First-principles data

At the revTPSS level, Mg₃GeC₂N₆ (C2/m) (remark: doubtful: it includes the strain energy of another functional's geometry) shows an energy of mixing from MgCN2 and MgGeN2 in the R-3m structure of 204.0 meV/atom.